DFT results

compound; symmetry; case; functional; remark; substitution energy E_sub [eV]
TaMoSe₄; P6̄m2; antimony on the tantalum site, substitution level 1/4; rev-vdW-DF2; -; 3.71
Zr₃CN₂; P3̄m1; lead on the zirconium site (next to 6 N), substitution level 1/12; MACE-MPA-0 (machine-learned potential); -; 6.14
InRu; Pm3̄m; scandium on the indium site, substitution level 1/16; PET-OMat-S (machine-learned potential); -; -1.74
TaMoSe₃Te; P3m1; niobium on the molybdenum site, substitution level 1/4; rVV10; -; -0.52
WMoSe₂Te₂; P6̄m2; sulfur on the selenium site, substitution level 1/8; rev-vdW-DF2; -; -0.40
Heusler ScCu₂In; -; aluminum on the indium site, substitution level 1/8; PET-MAD-S 1.6 (machine-learned potential); -; -0.37
ordered GaP₀.₇₅As₀.₂₅; P4̄m2; aluminum on the gallium site (next to 2 As and 2 P), substitution level 1/16; DFT-PBE; doubtful: it includes the strain energy of another functional's geometry; -0.43
SrGa₂H₂; P3̄m1; tantalum on the strontium site, substitution level 1/8; DFT-PBEsol; doubtful: it includes the strain energy of another functional's geometry; 4.88
chalcopyrite MgSiAs₂; I4̄2d; phosphorus on the arsenic site, substitution level 1/16; DFT (LDA); doubtful: it includes the strain energy of another functional's geometry; -0.18
NiSi₃P₄; Fmm2; thallium on the silicon site (site 2 of 2), doped at 1 in 12, biaxially strained by +0.75% in the (110) plane; DFT-PBEsol; -; 1.65
Ba2NbRuO6; Fm-3m; La substituting for Ba, 1 in 8; MACE-MPA-0 (machine-learned potential); -; -1.00
2H-WS₂; P6₃/mmc; niobium on the tungsten site, substitution level 1/8; PBE+D3(BJ); -; -0.68
Ba₃Zr₂HfO₉; P3̄m1; indium on the barium site (site 2 of 2), substitution level 1/6; revPBE; doubtful: it includes the strain energy of another functional's geometry; 5.46
ordered W₀.₅Mo₀.₅Si₂; Fddd; chromium on the molybdenum site, substitution level 1/4; SevenNet-l3i5 (machine-learned potential); -; 0.85
ordered Sc₀.₇₅In₀.₂₅N; Pmmm; oxygen on the nitrogen site (site 3 of 5), substitution level 1/16; DFT-PBEsol; -; -2.87
RuNiAl₂; Fm3̄m; platinum on the nickel site, substitution level 1/8; MS2; doubtful: it includes the strain energy of another functional's geometry; -0.94
MgZn₂O₃; R3; copper on the zinc site (site 2 of 2), substitution level 1/8; DFT-PBEsol; -; 2.70
Sc₂CdS₄; I4₁/amd; calcium on the cadmium site, substitution level 1/4; MACE-MPA-0 (machine-learned potential); -; -2.46
SrMgF₄; Cmc2₁; sodium on the magnesium site, substitution level 1/4; DFT-PBE; -; 5.89
ordered Sn₀.₁₂₅Si₀.₃₇₅Ge₀.₅; Pmm2; carbon on the germanium site (next to 2 Si and 2 Sn), substitution level 1/16; MACE-MPA-0 (machine-learned potential); -; 1.41
HfTa3C4; R-3m; P substituting for C (next to 2 Hf and 4 Ta), under +3% of biaxial strain in the (111) plane, 1 in 16; PET-OMat-S (machine-learned potential); -; 1.17
VPt3; Pm-3m; Ta substituting for V, 1 in 8; DFT (r2SCAN); doubtful: it includes the strain energy of another functional's geometry; -0.91
TaMoSSe₃; P3m1; phosphorus on the selenium site (site 2 of 3), substitution level 1/12; MACE-MPA-0 (machine-learned potential); doubtful: it includes the strain energy of another functional's geometry; 1.31
Ga3AlN4; P-43m; Si substituting for Al, 1 in 4; PET-OMat-S (machine-learned potential); -; 0.80